Calculated properties

## surface-hydroxylated m-HfO2(-111) (2.3 OH_t and 2.3 OH_br per nm²), Hf atom (in Br3Hf; bonded to 3 Br, and to 3 O of the surface) of reacted HfBr4 (split into Br3Hf (on Hf and O) and Br (on Hf)), adsorbed at an areal density of 0.76/nm²
HSE06 ΔSCF on r2SCAN+rVV10 geometries results
remark: its lab check passed, but had no case like this; its calibration, in a metal, may not carry over; other products may be lower; less sure for a transition metal in a compound
Hf 4f7/2 BE (vs. E_vac of the adsorbate-free surface, one-point calibration to experiment): 22.21 eV

## amorphous SiO2 surface with OH at an areal density of 4.1 nm⁻², Hf atom (in Cl2Hf; bonded to 2 Cl, and to 2 O of the surface) of the adsorbed product of the step O-H* + O-HfCl3* → (O)2HfCl2* + HCl (earlier: HfCl4 binds at O-H and loses Cl as HCl), adsorbed at an areal density of 0.69/nm²
r2SCAN ΔSCF on r2SCAN+rVV10 geometries results
remark: its lab check passed, but had no case like this; one small patch, and a learned potential made the glass; the surface is metastable, as it has a lower form; its calibration, in a metal, may not carry over; the product may have lower forms; less sure for a transition metal in a compound
Hf 4f7/2 BE (vs. E_vac of the adsorbate-free surface, one-point calibration to experiment): 23.32 eV

## Mo(110)-(2×1)-O (θ = 1/2, 3-fold hollow sites), Hf atom (in C6H18HfN3; bonded to 3 N, and to 2 O of the surface) of reacted Hf(NMe2)4 (split into C6H18HfN3 (on Mo and O) and C2H6N (on Mo)), adsorbed at an areal density of 0.89/nm²
r2SCAN ΔSCF on r2SCAN+rVV10 geometries results
remark: its lab check passed, but had no case like this; its calibration, in a metal, may not carry over; other products may be lower; less sure for a transition metal in a compound
Fermi-referenced Hf 4f7/2 XPS binding energy calibrated to a single measured peak: 15.57 eV

## Si(111) surface with each topmost Si atom capped by one OH, Hf atom (in Cl3Hf; bonded to 3 Cl, and to 3 O of the surface) of the adsorbed product of the step O-H* + HfCl4 → O-HfCl3* + HCl, adsorbed at an areal density of 0.87/nm²
HSE06 ΔSCF on r2SCAN+rVV10 geometries results
remark: its lab check passed, but had no case like this; an idealized termination; its calibration, in a metal, may not carry over; the product may have lower forms; less sure, as electrons probably drifted into a level that the hole pulls down; less sure for a transition metal in a compound
Hf 4f7/2 BE (vs. E_vac of the adsorbate-free surface, one-point calibration to experiment): 21.40 eV

## (0001) surface of β-Si3N4 with NH2 and NH coverages of 6.0 and 6.0 nm⁻², Hf atom (in C2H11AlHfN3; bonded to 3 N, and to 4 N of the surface) of the adsorbed product of the step Hf-N-H* + AlMe3 → Hf-N-AlMe2* + CH4 (earlier: HfCl4 binds at N-H and loses Cl as HCl, then NH3 replaces the grafted group's Cl with NH2, releasing HCl (three times)), adsorbed at an areal density of 0.67/nm²
HSE06 ΔSCF on r2SCAN+rVV10 geometries results
remark: its lab check passed, but had no case like this; its calibration, in a metal, may not carry over; the product may have lower forms; less sure for a transition metal in a compound
Hf 4f7/2 BE (vs. E_vac of the adsorbate-free surface, one-point calibration to experiment): 19.05 eV